Computed values

When orthorhombic Ti5FeCo6 (space group Immm, No. 71) is calculated with r²SCAN, the first-neighbor distance r(Ti–Co) is 2.53 Å and the first-neighbor distance r(Fe–Co) is 2.55 Å. We ran r²SCAN on triclinic Ti2NbZn2 (space group P-1, No. 2) and found that its dNN(Zn–Zn) is 2.52 Å, its first-neighbor distance r(Ti–Zn) is 2.69 Å and its first-neighbor distance r(Nb–Zn) is 2.76 Å.